Simulation summary

Crystal  Symmetry  System  Functional  Remark  Result
C3H11AlOSi  C2/c  holes  r²SCAN with spin–orbit coupling  The holes are so heavy that they may hop rather than move in bands, which the calculation assumes  peak thermoelectric power factor per relaxation time at room temperature 9.7 ×10¹⁰ W/(m K² s); peak thermoelectric power factor per relaxation time at 600 K 15 ×10¹⁰ W/(m K² s); peak thermoelectric power factor per relaxation time at 900 K 15 ×10¹⁰ W/(m K² s)
K2BaOsO5  Immm  -  r²SCAN  -  zz component of the Os electric-field-gradient tensor in its principal axis system -1.58 ×10²¹ V/m²; asymmetry parameter η of the Os EFG tensor 0.59; Os NQCC (absolute value) 32.8 MHz; highest Os NQR frequency 17.3 MHz
Ti3Sr2O8  No. 12  Al at the Ti position, 2a site (0, 0, 0), most favorable growth conditions for the defect  r²SCAN with HSE06 band edges  -  formation energy (EF = Eg/2) 0.85 eV
GaIr2MgBa2  No. 72  -  r²SCAN  -  zz component of the Ir electric-field-gradient tensor in its principal axis system -6.29 ×10²¹ V/m²; asymmetry parameter η of the Ir EFG tensor 0.87; Ir NQCC (absolute value) 124 MHz; highest Ir NQR frequency 69.5 MHz
NaIrTl2H6  P-3m1  -  r²SCAN  -  zz component of the Ir electric-field-gradient tensor in its principal axis system -6.45 ×10²¹ V/m²; asymmetry parameter η of the Ir EFG tensor 0.00
IrAgTeO6  No. 163  -  r²SCAN  -  zz component of the Ag electric-field-gradient tensor in its principal axis system 0.042 ×10²¹ V/m²; asymmetry parameter η of the Ag EFG tensor 0.53; zz component of the Ir electric-field-gradient tensor in its principal axis system -16.3 ×10²¹ V/m²; asymmetry parameter η of the Ir EFG tensor 0.01; Ir NQCC (absolute value) 321 MHz; highest Ir NQR frequency 160 MHz
SrYAl3O7  Cmm2  -  r²SCAN  signs depend on the cell's orientation  linear electrooptic coefficient r42 (ionic term) -0.01 pm/V
Sn2Zn2Sb3P  No. 5  -  r²SCAN with spin–orbit coupling  The undoped crystal's own electrons and holes change the coefficient by 10 μV/K or more up to 10¹⁹ per cm³ at 600 K and up to 10¹⁹ at 900 K, and the second set's often at heavier doping and lower temperature too. Those values, of which some even have their sign reversed, hang on the gap, and on giving electrons and holes the same relaxation time. r2SCAN usually makes a gap too narrow. HSE06 gives these bands a gap of 0.55 eV  intrinsic S(300 K) along the σ_max axis 9 uV/K